PBE+U run on ZrPbLa2O6 in R-3 finished: m_h* (harmonic average over directions) = 0.939 m_e, Voigt–Reuss–Hill shear modulus = 43.16 GPa, modulus of elasticity (Hill average) = 111.2 GPa, elastic stiffness constant C11 = 187.3 GPa, elastic stiffness constant C12 = 94.49 GPa
PBE run on Nb2SrCaO6 in P4/mmm finished: DOS within ~0.2 eV of E_F = 0.237 states/eV per atom